Calculated properties

| Compound | System | Functional | Remark | Work function [eV] |
|---|---|---|---|---|
| CuO | 2D form | HSE06 | doubtful: this k-mesh is coarse for a metal | 4.81 |
| PbSnGeTe₄ | 2D form | HSE06 | doubtful: this k-mesh is coarse for a metal | 5.41 |
| PdTaNbS₆ | 2D form | AM05 | - | 5.49 |
| TaMo₃S₈ | 2D form, constrained to the TaMo₃Se₈ lattice | r2SCAN | - | 6.06 |
| VPBr | 2D form, under an in-plane biaxial strain of +1% | PBE | doubtful | 3.95 |
| C | sheet, +1.2% uniaxial strain in its plane, at right angles to a shortest lattice vector | PBE | doubtful | 4.28 |
| Nb₂SSe₃ | 2D form, constrained to the Re₂SSe₃ lattice | PBEsol | doubtful | 5.33 |
| GaSb | 2D form | r2SCAN | doubtful | 5.19 |